Computed values

Mo replacing Si at the Si-terminated 3C-SiC(111)/C54 TiSi<sub>2</sub>(001) coincidence interface, substituting for Si 0.7 Å from the interface plane, one solute atom per 0.59 nm², matched at 3:7 surface cells, rotated by 10.7°, SiC strained by 1.6% and 1%, with a the shortest axis and c the longest by r2SCAN (remark: not checked against measurements; an idealized interface, with no sites tried inside the SiC; the solute relaxes over 1 Å off that site) -> ΔE<sub>seg</sub> from a substitutional site in bulk TiSi<sub>2</sub> (negative = attractive) -1.50 eV
Ti→Ru substitution at the coincident-site-lattice interface of C54 TiSi<sub>2</sub>(001) and TaN(0001) (WC type, Ta-terminated), substituting on the most compressed Ti site, one solute atom per 1.38 nm², matched at 7:19 surface cells, rotated by 4.2°, TaN strained by -1.2% and -1.8%, with a the shortest axis and c the longest by r2SCAN (remark: not checked against measurements; an idealized interface, with no sites tried inside the TaN; the host has moments that may be an artifact) -> ΔE<sub>seg</sub> from a substitutional site in bulk TiSi<sub>2</sub> (negative = attractive) -0.20 eV